r²SCAN gives TaCa3O6 (R-3) a sizes of spin moments (with spin-orbit coupling, O) of 0.16 μB and a net spin moment (with spin-orbit coupling) of 1.00 μB per formula unit.
r2SCAN+rVV10 predicts that Pu2CeRb3S6 (C2/m) has a sizes of spin moments (with spin-orbit coupling, Ce) of 1.01 μB, a sizes of spin moments (with spin-orbit coupling, Pu) of 4.56 μB and a net spin moment (with spin-orbit coupling) of 10.68 μB per formula unit.
r²SCAN predicts that K3CaNp2O9 (P-3m1) has a sizes of spin moments (with spin-orbit coupling, Np) of 0.46 μB.
r2SCAN+rVV10 gives USc3Tl4Se8 (R-3m) a sizes of spin moments (with spin-orbit coupling, U) of 2.30 μB.
r²SCAN predicts that LaCm3(PO4)4 (Cm) has a sizes of spin moments (with spin-orbit coupling, Cm) of 6.31 μB and a net spin moment (with spin-orbit coupling) of 6.84 μB per formula unit.
r²SCAN predicts that BiTiZr (P4/nmm) has a sizes of spin moments (with spin-orbit coupling, Ti) of 0.38 μB.
r²SCAN gives LiCeHf2N4 (Cmcm) a sizes of spin moments (with spin-orbit coupling, Ce) of 0.68 μB and a net spin moment (with spin-orbit coupling) of 0.74 μB per formula unit.
r2SCAN+U gives Li2CeAmMo4O16 (P-4) a sizes of spin moments (with spin-orbit coupling, Ce) of 0.89 μB, a sizes of spin moments (with spin-orbit coupling, Am) of 5.33 μB and a net spin moment (with spin-orbit coupling) of 6.83 μB per formula unit.
r2SCAN+rVV10 gives U3NaRb3Se8 (C2/m) a sizes of spin moments (with spin-orbit coupling, U) of 1.88 μB and a net spin moment (with spin-orbit coupling) of 5.69 μB per formula unit.
r²SCAN predicts that ReSrF6 (R-3) has a sizes of spin moments (with spin-orbit coupling, Re) of 1.46 μB.
r2SCAN+rVV10 predicts that PaAc3Rb3Se8 (R-3m) has a sizes of spin moments (with spin-orbit coupling, Pa) of 0.89 μB and a net spin moment (with spin-orbit coupling) of 0.93 μB per formula unit.
r2SCAN+U gives Ta10CoBa4O30 (Imm2) a sizes of spin moments (with spin-orbit coupling, Co) of 2.63 μB and a net spin moment (with spin-orbit coupling) of 3.00 μB per formula unit.
r2SCAN+U+rVV10 predicts that SnMnRb2I6 (R-3) has a sizes of spin moments (with spin-orbit coupling, Mn) of 4.60 μB.
r²SCAN predicts that FeTa4Si3 (I4/mcm) has a sizes of spin moments (with spin-orbit coupling, Fe) of 2.63 μB and a net spin moment (with spin-orbit coupling) of 2.49 μB per formula unit.
r²SCAN predicts that Pt12FeHf3 (P4/mmm) has a sizes of spin moments (with spin-orbit coupling, Fe) of 3.67 μB.
r2SCAN+rVV10 gives U2NaCs3Se6 (C2/m) a sizes of spin moments (with spin-orbit coupling, U) of 1.90 μB and a net spin moment (with spin-orbit coupling) of 3.77 μB per formula unit.